DFT results

r2SCAN meta-GGA gives ordered Mn$_{5}$Sn$_{1.5}$Si$_{1.5}$ in P$\bar{6}$2m a bulk modulus of 102 GPa.
r2SCAN meta-GGA predicts that ordered Mg$_{0.2}$Cd$_{0.8}$Se in P3m1 has a density of 5.09 g/cm³, an energy above competing phases of 2 meV/atom and a cohesive energy of 2.77 eV/atom.